We ran CCSD(T)//ωB97X-D3(BJ) on the gas-phase ion-pair formation e⁻ + VO2Cl → VOCl⁺ + O⁻ + e⁻ (remark: not checked against measurements; some of this molecule's thresholds have a large triples correction) and found that its minimum energy thermochemically required for the reaction at 0 K is 13.08 eV.
When the gas-phase dissociative ionization e⁻ + CoMe(CO) → CoMe⁺ + CO + 2 e⁻ is calculated with CCSD(T)//ωB97X-D3(BJ) (remark: not checked against measurements; a large triples correction), the minimum energy thermochemically required for the reaction at 0 K is 9.07 eV.